Crystal, Method, Remark, hop frequency per pathway for crossing the descending step at 25 °C [s⁻¹], hop frequency per pathway for crossing the descending step at 100 °C [s⁻¹], hop frequency per pathway for crossing the descending step at 250 °C [s⁻¹], hop frequency per pathway for crossing the descending step at 400 °C [s⁻¹]
single Ru adatom at an A step (with a square microfacet) of Re(0001), transition-state theory on PBEsol with r2SCAN+rVV10's prefactor, the same calculation in r2SCAN+rVV10 missed its lab check on barriers, 8.5e-08, 0.00078, 25, 8100
isolated Pd adatom at the B-type step (triangular microfacet) on Al(111), transition-state theory on r2SCAN+rVV10, "this method missed its lab check on barriers; the adatom is metastable, as it's lower once it enters or rearranges the surface", 28, 4400, 1.4e+06, 3.5e+07
lone Mg adatom at a step of Ir(100) whose edge runs along a close-packed row, transition-state theory on PBEsol with r2SCAN+rVV10's prefactor, the same calculation in r2SCAN+rVV10 missed its lab check on barriers, 0.00013, 0.29, 1900, 240000
lone Ir adatom at a step of Pt(100) whose edge runs along a close-packed row, transition-state theory on RPBE with r2SCAN+rVV10's prefactor, "the same calculation in r2SCAN+rVV10 missed its lab check on barriers; the adatom is metastable, as it's lower once it enters or rearranges the surface; functionals disagree on its spin", 1.4e-09, 2.5e-05, 1.9, 940